Simulation summary

[r2SCAN] La-Ru-Rh compound La8RuRh2 [C2/m, #12]: interband part of Im ε(ω) at a photon energy of 0.5 eV = 81, interband part of Im ε(ω) at a photon energy of 0.75 eV = 55, interband part of Im ε(ω) at a photon energy of 1 eV = 40, interband part of Im ε(ω) at a photon energy of 1.25 eV = 31, interband part of Im ε(ω) at a photon energy of 1.5 eV = 27, interband part of Im ε(ω) at a photon energy of 2 eV = 18
[r2SCAN] Y-In-Ga compound Y5In2Ga [Pbam, #55]: interband part of Im ε(ω) at a photon energy of 0.5 eV = 49, interband part of Im ε(ω) at a photon energy of 0.75 eV = 37, interband part of Im ε(ω) at a photon energy of 1 eV = 33, interband part of Im ε(ω) at a photon energy of 1.25 eV = 33, interband part of Im ε(ω) at a photon energy of 1.5 eV = 27, interband part of Im ε(ω) at a photon energy of 2 eV = 15
[r2SCAN] Sr-Ag-Ga compound SrAgGa3 [I-4m2, #119]: interband part of Im ε(ω) at a photon energy of 0.5 eV = 41, interband part of Im ε(ω) at a photon energy of 0.75 eV = 28, interband part of Im ε(ω) at a photon energy of 1 eV = 16, interband part of Im ε(ω) at a photon energy of 1.25 eV = 13, interband part of Im ε(ω) at a photon energy of 1.5 eV = 14, interband part of Im ε(ω) at a photon energy of 2 eV = 24
[r2SCAN] Zn8Ga6Al [R-3]: interband part of Im ε(ω) at a photon energy of 3 eV = 8.8, interband part of Im ε(ω) at a photon energy of 5 eV = 1.9
[r2SCAN] Mg-Cu-Au compound Mg2Cu3Au4 [C2/m, #12]: interband part of Im ε(ω) at a photon energy of 0.5 eV = 74, interband part of Im ε(ω) at a photon energy of 0.75 eV = 72, interband part of Im ε(ω) at a photon energy of 1 eV = 41, interband part of Im ε(ω) at a photon energy of 1.25 eV = 19, interband part of Im ε(ω) at a photon energy of 1.5 eV = 10, interband part of Im ε(ω) at a photon energy of 2 eV = 5.4
[r2SCAN] Cu4Sr2Ge3Sb [P-4m2, #115]: interband part of Im ε(ω) at a photon energy of 0.5 eV = 106, interband part of Im ε(ω) at a photon energy of 0.75 eV = 44, interband part of Im ε(ω) at a photon energy of 1 eV = 27, interband part of Im ε(ω) at a photon energy of 1.25 eV = 16, interband part of Im ε(ω) at a photon energy of 1.5 eV = 13, interband part of Im ε(ω) at a photon energy of 2 eV = 8.3
[r2SCAN] DyFe2B2 (dysprosium iron boride) [I4/mmm, #139]: interband part of Im ε(ω) at a photon energy of 0.5 eV = 32, interband part of Im ε(ω) at a photon energy of 0.75 eV = 34, interband part of Im ε(ω) at a photon energy of 1 eV = 28, interband part of Im ε(ω) at a photon energy of 1.25 eV = 26, interband part of Im ε(ω) at a photon energy of 1.5 eV = 22, interband part of Im ε(ω) at a photon energy of 2 eV = 16
[r2SCAN] Ac4RhIr2 [C2/m]: interband part of Im ε(ω) at a photon energy of 0.5 eV = 23, interband part of Im ε(ω) at a photon energy of 0.75 eV = 18, interband part of Im ε(ω) at a photon energy of 1 eV = 18, interband part of Im ε(ω) at a photon energy of 1.25 eV = 21, interband part of Im ε(ω) at a photon energy of 1.5 eV = 19, interband part of Im ε(ω) at a photon energy of 2 eV = 16
[r2SCAN] LaPdAlN [P4/nmm]: interband part of Im ε(ω) at a photon energy of 3 eV = 6.1, interband part of Im ε(ω) at a photon energy of 5 eV = 6.7
[r2SCAN] YNi3B2 (yttrium nickel boride) [P6/mmm, #191]: interband part of Im ε(ω) at a photon energy of 3 eV = 9.2, interband part of Im ε(ω) at a photon energy of 5 eV = 8.5
[r2SCAN+rVV10] Hg2SeS [I-42d, #122]: interband part of Im ε(ω) at a photon energy of 0.5 eV = 4.5, interband part of Im ε(ω) at a photon energy of 0.75 eV = 4.1, interband part of Im ε(ω) at a photon energy of 1 eV = 3.9, interband part of Im ε(ω) at a photon energy of 1.25 eV = 3.8, interband part of Im ε(ω) at a photon energy of 1.5 eV = 3.9, interband part of Im ε(ω) at a photon energy of 2 eV = 4.6
[r2SCAN] W2Cr3Si [R-3m]: interband part of Im ε(ω) at a photon energy of 0.5 eV = 105, interband part of Im ε(ω) at a photon energy of 0.75 eV = 53, interband part of Im ε(ω) at a photon energy of 1 eV = 37, interband part of Im ε(ω) at a photon energy of 1.25 eV = 35, interband part of Im ε(ω) at a photon energy of 1.5 eV = 31, interband part of Im ε(ω) at a photon energy of 2 eV = 27